DFT results

According to r²SCAN+rVV10, the reaction N-H* + Zr(MeCp)2Me(OMe) → N-Zr(MeCp)2(OMe)* + CH4 (first ligand exchange) on β-Si<sub>3</sub>N<sub>4</sub>(0001) surface with 6.0 NH<sub>2</sub>/nm² and 6.0 NH/nm² (simulation box cross-sectional area: 1.50 nm2) has a Hirshfeld net atomic charge of the reacting zirconium in the activated complex of 0.96 e, a Hirshfeld net atomic charge of the reacting carbon in the activated complex of -0.25 e, an energy of the slab's highest occupied state with respect to vacuum after reaction and desorption of any gaseous byproduct of -4.30 eV, a slab LUMO energy relative to vacuum after the reaction step (any gaseous product removed) of -1.12 eV and an outward dipole moment change Δμ per cell after the reaction step, relative to the surface before it, excluding any gas-phase product of -0.05 e Å.